Simulation summary

Crystal & Symmetry & Theory & Result \\
\hline
tetragonal Mg-Pd-Ga compound Mg$_3$Pd$_{12}$Ga & P4/mmm, tetragonal & DFT-PBEsol & lattice parameter a 3.910 Å; c-axis length 15.45 Å \\
Mn2ZnGa & Fm-3m & DFT-PBEsol & lattice parameter a 5.839 Å \\
MgHfAl2 & P4/mmm & DFT-r2SCAN & lattice parameter a 4.194 Å; c-axis length 4.075 Å \\
MgCd5Se4Te2 & P3m1 & DFT-r2SCAN & lattice parameter a 4.421 Å; c-axis length 21.65 Å \\